Simulation summary

r2SCAN meta-GGA gives the Hf–O complex (Hf_{Al}–O_{N}) in w-aluminum nitride (charge 0, Cs symmetry, atom: the defect's O, with 3 Al and 1 Hf as neighbours) a largest eigenvalue of the on-site force-constant matrix (all other atoms held fixed) of 28.7 eV/Å², an on-site force constant along the intermediate principal axis (all other atoms fixed) of 20.0 eV/Å² and an on-site force constant along the softest direction (all other atoms fixed) of 10.0 eV/Å².
transition-state theory with Eckart tunneling on ωB97M-V//ωB97X-D3(BJ) predicts that the gas-phase reaction between HfF4 and SiCl3 yielding HfF3 and SiCl3F by abstraction (remark: not checked against measurements; part of the path wasn't followed, so the barrier may be higher; strong spin-orbit coupling is left out) has a log10 per-collision reaction probability (HPL, 100 °C) of -6.9, a log10 per-collision reaction probability (HPL, 200 °C) of -6.6, a log10 per-collision reaction probability (HPL, 300 °C) of -6.3 and a log10 per-collision reaction probability (HPL, 400 °C) of -6.1.
rev-vdW-DF2 gives PF3 on P-precovered Rh(111) (6.0 P/nm²) (lateral cell area: 1.01 nm²) a Bader net charge Q_ads of 0.04 e, a Δφ on adsorption of 0.07 eV and a highest adsorbate normal-mode frequency (harmonic approximation) of 808 cm⁻¹.
r2SCAN meta-GGA predicts that an In atom (with a share of the trapped electrons; neighbours O at 2.12, 2.22, 2.29 and 2.38 Å; nearest metal Zn at 2.84 Å; 1.95 Å from the defect) at an O vacancy with one H 3.6 Å away (charge -1; as H on metal; the missing O was bonded to 1 In and 3 Zn; the metals nearest to the vacant site are In at 2.0 Å, Zn at 2.1 Å, In at 2.4 Å, In at 2.6 Å and Zn at 3.1 Å) in amorphous In-Zn oxide (In:Zn = 1:1) (remark: not checked against measurements; a learned potential made the glass; it may ionize in a larger cell; metals trap two of the electrons, and in HSE06 such forms are almost never as stable as charge +1; without the cell's charged background, about 0.2 eV higher per unit of positive charge; with the core hole its sign may differ) has an initial-state contribution to the In 1s binding energy shift from the average over In atoms in the defect-free film of 0.28 eV and an In 1s binding energy shift without final-state effects, relative to the same atom in the absence of the defect of -0.09 eV.
HSE06 on r2SCAN geometries predicts that a Zn atom (bonded to 4 O; 2.93 Å from the defect) at interstitial H (charge -1; as H on metal; nearest metals Zn at 1.6 Å, Zn at 1.7 Å, Ga at 2.5 Å, Zn at 2.9 Å and Zn at 2.9 Å) in amorphous gallium zinc oxide with an atomic Ga:Zn ratio of 1:2 (remark: such values missed their lab check; a learned potential made the glass; usually not the lowest form at this charge; includes a lasting rearrangement of the glass) has a C_Q(⁶⁷Zn) of 14.3 MHz.
r2SCAN ΔSCF on r2SCAN+rVV10 geometries gives a C atom (in C2CoO2; bonded to O and Co; one of 2 alike) of the adsorbed product of the step O-H* + CoCp(CO)2 → O-Co(CO)2* + CpH on hydroxylated α-Al2O3(0001), with 15.3 bridging OH per nm² (coverage 0.73 per nm²) (remark: not checked against measurements; the product may have lower forms) an initial-state part of the C 1s shift (relative to C bonded to O and Co in gaseous CoCp(CO)2) of -0.71 eV.
DD-PBE0 predicts that H_i in a-In-Ga-Mg-O (In:Ga:Mg = 1:1:1) (averaged over sites, E_F = CBM, ½H2 reference) (remark: a learned potential made the glass; not checked against measurements; some of its traps are shallow in r2SCAN, and may ionise in a larger cell) has a formation energy of the defect in the -1 charge state of -0.14 eV.
HISS predicts that O-site N near the a-HfO2/a-In3GaZn2O8 interface (0.5 Å into the amorphous In3GaZn2O8 from interface 1, at a site bonded to 1 Ga + 1 Hf + 1 Zn, Fermi level at the VBM of amorphous In3GaZn2O8, against N2 molecules and O2 molecules) (remark: one site in one model; includes a wider rearrangement of the stack; not converged with the cell's size; not checked against measurements) has a formation energy, charge state +5 of -5.00 eV, a formation energy, charge state +3 of -0.68 eV and a formation energy, charge state +2 of 1.26 eV.